DFT results

We ran r2SCAN+rVV10 shifted to the HSE06 gap on C₁₆H₁₄N₂O₄S in P-1 and found that its long-wavelength refractive index is 1.78, its electronic part of the relative permittivity (ε_el) is 3.16, its index of refraction at 589 nm is 1.83, its optical birefringence (λ → ∞) is 0.363, its optical birefringence at 589 nm is 0.413 and its Abbe number (ν_d) is 20.
We ran r2SCAN shifted to the HSE06 gap on Zn₂InVO₆ in C2/c and found that its long-wavelength refractive index is 2.05, its electronic part of the relative permittivity (ε_el) is 4.20, its index of refraction at 589 nm is 2.11, its optical birefringence (λ → ∞) is 0.126, its optical birefringence at 589 nm is 0.137 and its Abbe number (ν_d) is 23.